First-principles data

PET-OMat-S (machine-learned potential) predicts that Mn3Al [Fm-3m] (remark: not the ground state) has a longitudinal wave speed cL in a polycrystal of 5.997 km s⁻¹, a transverse acoustic velocity vT in polycrystalline form of 3.535 km s⁻¹ and a Debye temperature ΘD from the average sound velocity of 510.3 K.
vdW-DF-cx gives Mg3CdZn2O6 [Pm] a formation energy from the elements of -2.1 eV/atom.